crystal	symmetry	functional	result
ZnWTi₂	#123	r2SCAN	ħω_p 4.48 eV; vF,rms 3.49 ×10⁵ m/s; ρ0λ product 9.07 ×10⁻¹⁶ Ω m²; minimum plasma frequency 3.81 eV; ωp,max 5.59 eV; ρ × λ (best axis) 5.92 ×10⁻¹⁶ Ω m²
Rb2LaPuSe4	P2/m	r2SCAN+rVV10	μ_Pu 4.85 μ_B
LaZnGa3	I4mm	r2SCAN	reflection dip wavelength λ_dip 480 nm; reflectance at the dip minimum 58 %
Pd₂V	#71	r2SCAN	⟨V_Bader⟩(V) 10.4 Å^3; ⟨V_Bader⟩(Pd) 16.5 Å^3